Calculated properties

Task: estimate the HSE result for a neutral silver monovacancy in orthorhombic Mg4La2PtAg (space group Amm2, No. 38) (32-site supercell).
Answer: DOS within ~0.4 eV of EF 0.513 states/eV per atom

Task: estimate the GGA-PBEsol result for platinum substituting for cobalt in A15 V3Co (1 in every 8 substituted).
Answer: DOS within ~0.4 eV of EF 1.075 states/eV per atom

Q: What does GGA-PBEsol give for molybdenum substituting for indium (6-fold site) in trigonal Pt2In3 (space group P-3m1, No. 164) (1 in every 18 substituted)?
A: The DOS within ~0.4 eV of EF is 0.356 states/eV per atom, the spin polarisation of the electronic states near the Fermi level is 15.70 %, the cell spin magnetic moment is 2.512 Bohr magnetons and the largest single-site spin moment (m_max) is 1.855 Bohr magnetons.

Q: What does DFT-LDA give for rhombohedral Ge7Si5C2 (space group R3m, No. 160)?
A: The DOS within ~0.4 eV of EF is 0.086 states/eV per atom.

Task: estimate the GGA-PBEsol result for tin substituting for magnesium in monoclinic Mg2PdAu6 (space group C2/m, No. 12) (1 in every 8 substituted).
Answer: DOS within ~0.4 eV of EF 0.291 states/eV per atom

Q: What does AM05 give for orthorhombic Ru5CuAl6 (space group Immm, No. 71)?
A: The DOS within ~0.4 eV of EF is 0.560 states/eV per atom.

Task: estimate the HSE03 result for tetragonal Ba5Ge2Bi (space group I4/mcm, No. 140).
Answer: DOS within ~0.4 eV of EF 0.392 states/eV per atom

Task: estimate the GGA-PBEsol result for Pd substituting for Ti in TiAl2 (space group I41/amd) (1 in 8).
Answer: DOS within ~0.4 eV of EF 0.472 states/eV per atom

Q: What does DFT-LDA give for a neutral indium monovacancy in cubic AgIn2 (space group Fm-3m, No. 225) (24-site supercell)?
A: The DOS within ~0.4 eV of EF is 0.374 states/eV per atom.

Task: estimate the rMS-RPBEl result for orthorhombic PtSi (space group Pnma).
Answer: DOS within ~0.4 eV of EF 0.247 states/eV per atom

Q: What does rVV10 give for a neutral tin antisite on the hafnium site in trigonal HfSnS2Te2 (space group P-3m1, No. 164) (24-site supercell)?
A: The DOS within ~0.4 eV of EF is 0.315 states/eV per atom.

Q: What does HSE give for a neutral zirconium monovacancy (8-fold site) in hexagonal Zr5Ge3O (space group P63/mcm, No. 193) (36-site supercell)?
A: The DOS within ~0.4 eV of EF is 0.386 states/eV per atom.

Task: estimate the WC result for rhombohedral TlCoF6 (space group R-3, No. 148) (remark: doubtful: the run may have ended in a false, metastable or unconverged electronic or spin state).
Answer: DOS within ~0.4 eV of EF 0.484 states/eV per atom, spin polarisation of the electronic states near the Fermi level -69.06 % and largest single-site spin moment (m_max) 3.013 Bohr magnetons

Q: What does GGA-PBEsol give for titanium substituting for vanadium in hexagonal V2W3N5 (space group P-6m2, No. 187) (1 in every 8 substituted) (remark: doubtful: the cell may not be fully relaxed)?
A: The DOS within ~0.4 eV of EF is 0.377 states/eV per atom.

Q: What does HSEsol give for iron substituting for iridium in cubic Ir3Sn7 (space group Im-3m, No. 229) (1 in every 12 substituted)?
A: The DOS within ~0.4 eV of EF is 0.174 states/eV per atom.

Q: What does GGA-PBEsol give for a neutral nickel antisite on the manganese site in tetragonal MnNi3 (space group I4/mmm, No. 139) (32-site supercell) (remark: not the ground state)?
A: The DOS within ~0.4 eV of EF is 1.543 states/eV per atom, the spin polarisation of the electronic states near the Fermi level is 3.29 %, the cell spin magnetic moment is 30.83 Bohr magnetons and the largest single-site spin moment (m_max) is 2.856 Bohr magnetons.